DFT results

We ran GGA-PBEsol on BaCaCu2P2 (space group P-3m1) and found that its V/N is 20.0 Å^3/atom. When AlP (space group I4mm) is calculated with SCAN, the V/N is 17.5 Å^3/atom. We ran optB88-vdW on Sn2PtS3Se3 (space group P3m1, trigonal) (P = 2 GPa) and found that its V/N is 22.5 Å^3/atom. We ran WC on MgHfN2 (space group I41/amd, tetragonal) and found that its V/N is 11.2 Å^3/atom. We ran r²SCAN on Ba3BN3 (space group P4/mmm) and found that its V/N is 21.1 Å^3/atom. We ran PET-OMAD-S (machine-learned potential) on TlHfS2Cl (space group P21/m, monoclinic) (uniaxial strain ε = -1.5% along [010]) and found that its V/N is 25.3 Å^3/atom. When Ca2LaY (space group P4mm) is calculated with r²SCAN+D3(BJ), the V/N is 38.1 Å^3/atom. We ran SevenNet-0 (machine-learned potential) on CrAuSe4 (space group P2/m) and found that its V/N is 23.7 Å^3/atom. When MgB2Se4 (space group I4/m, tetragonal) is calculated with GGA-PBEsol, the V/N is 19.8 Å^3/atom. We ran r²SCAN on AuAg2Sn2Sb (space group R-3m, rhombohedral) and found that its V/N is 23.8 Å^3/atom. When RbBiCl3F (space group Cm, monoclinic) is calculated with r²SCAN, the V/N is 30.6 Å^3/atom. When La3Y3MgIn2Al3 (space group Imm2) is calculated with PET-OMat-S (machine-learned potential), the V/N is 27.1 Å^3/atom. We ran GGA-PBEsol on Ag4Pd4Ge (space group I4/mmm, tetragonal) and found that its V/N is 15.5 Å^3/atom. We ran r²SCAN on MgV2Te4 (space group C2/m, monoclinic) and found that its V/N is 25.9 Å^3/atom. We ran HSE on Ag2In2SeSTe2 (space group P1) and found that its V/N is 30.1 Å^3/atom. When Sr2RuBO6 (space group Fm-3m, cubic) is calculated with SCAN+rVV10 (remark: not the ground state), the V/N is 10.3 Å^3/atom.